At the hybrid DFT (HSE06) level, trigonal Ga2N6ScY3 (P3m1) shows an enthalpy of formation of -1.15 eV atom⁻¹.
At the DFT-PBEsol level, tetragonal GeO4Pb (P-42_1m) shows an enthalpy of formation of -1.24 eV atom⁻¹.
At the hybrid DFT (HSE06) level, orthorhombic NbRu2Ti (Cmcm) shows an enthalpy of formation of -0.66 eV atom⁻¹.
According to DFT (LDA), orthorhombic Ba2Br5SbSr2 (Immm) (remark: doubtful: it includes the strain energy of another functional's geometry) has an enthalpy of formation of -2.14 eV atom⁻¹.
At the HSE06+D3(BJ) level, hexagonal Se2Sn (P6_3/mmc) (remark: doubtful: it includes the strain energy of another functional's geometry) shows an enthalpy of formation of -0.16 eV atom⁻¹. As measured, Se2Sn (P-3m1) has a formation enthalpy of -125 kJ/mol (298 K).
According to optB88-vdW, hexagonal B4CaZr (P6/mmm) has an enthalpy of formation of -0.64 eV atom⁻¹.
According to hybrid DFT (HSE06), ZrNbAl6 (Cmmm) (remark: doubtful: it includes the strain energy of another functional's geometry) has an enthalpy of formation of -0.51 eV atom⁻¹.
At the DFT (r2SCAN) level, monoclinic C4Cs2KPt2Rb (Cm) shows an enthalpy of formation of -0.20 eV atom⁻¹.
At the optB88-vdW level, AuCd-type IrMo shows an enthalpy of formation of -0.35 eV atom⁻¹.
At the DFT (r2SCAN) level, tetragonal Re3Si4 (I4/mmm) shows an enthalpy of formation of -0.26 eV atom⁻¹.
At the SCAN+rVV10 level, tetragonal AgCuHgSe4Si (I-4) shows an enthalpy of formation of -0.28 eV atom⁻¹.
At the vdW-DF-cx level, tetragonal CaCdSe2 (P4/mmm) shows an enthalpy of formation of -1.37 eV atom⁻¹.
At the r2SCAN+rVV10 level, trigonal Hf2NbSe8Sn (P3m1) shows an enthalpy of formation of -1.10 eV atom⁻¹.
According to hybrid DFT (HSE06), CTiV (P3m1) (1 + 1 superlattice) (remark: doubtful: it includes the strain energy of another functional's geometry) has an enthalpy of formation of -0.65 eV atom⁻¹.
According to hybrid DFT (HSE06), NbMo3Se2Te6 (P3m1) (remark: doubtful: it includes the strain energy of another functional's geometry) has an enthalpy of formation of -0.48 eV atom⁻¹.
According to DFT (r2SCAN), monoclinic IrPt5 (C2/m) has an enthalpy of formation of 0.04 eV atom⁻¹.
At the DFT (r2SCAN) level, monoclinic BrClFr2I4K4 (Cm) shows an enthalpy of formation of -1.90 eV atom⁻¹.
At the DFT (LDA) level, trigonal Hg3Mg5S5Se3 (P3m1) (remark: doubtful: it includes the strain energy of another functional's geometry) shows an enthalpy of formation of -0.96 eV atom⁻¹.
At the PET-OMAD-S (machine-learned potential) level, trigonal C2NNbZr2 (P-3m1) shows an enthalpy of formation of -1.24 eV atom⁻¹.
At the PBEsol+D3(BJ) level, monoclinic BeBrCl2Cs (Cc) (remark: doubtful: it includes the strain energy of another functional's geometry) shows an enthalpy of formation of -1.78 eV atom⁻¹.
At the hybrid DFT (HSE06) level, orthorhombic Al3Cu2PtRu2 (Cmm2) shows an enthalpy of formation of -0.42 eV atom⁻¹.
According to DFT (LDA), triclinic AlGaIn2Se2Te2 (P1) (remark: doubtful: it includes the strain energy of another functional's geometry) has an enthalpy of formation of -0.36 eV atom⁻¹.
According to DFT-PBEsol, cubic CoMn2Sn (F-43m) (remark: doubtful) has an enthalpy of formation of 0.05 eV atom⁻¹.
According to DFT-PBEsol, trigonal Ag2BaP2Sr (P-3m1) has an enthalpy of formation of -0.78 eV atom⁻¹.
At the PET-OMat-S (machine-learned potential) level, monoclinic CrMn2Ta2V (C2/m) shows an enthalpy of formation of -0.23 eV atom⁻¹.
At the DFT (r2SCAN) level, monoclinic BaGaKO3 (C2/m) shows an enthalpy of formation of -2.11 eV atom⁻¹.
According to rVV10, AlIn2GaTe2SeS (Cm) has an enthalpy of formation of -0.45 eV atom⁻¹.
According to DFT (r2SCAN), monoclinic Cs2PbTe4Zn2 (C2/m) has an enthalpy of formation of -0.84 eV atom⁻¹.
At the DFT (LDA) level, trigonal ClPSe (P3m1) shows an enthalpy of formation of -0.33 eV atom⁻¹.
According to hybrid DFT (HSE06), RbNaAg2Se2 (P-3m1) has an enthalpy of formation of -0.76 eV atom⁻¹.
According to DFT (LDA), monoclinic Ag3F7Ti (Cm) has an enthalpy of formation of -2.41 eV atom⁻¹.
At the BEEF-vdW level, trigonal NbSe3TeW (P3m1) shows an enthalpy of formation of -0.51 eV atom⁻¹.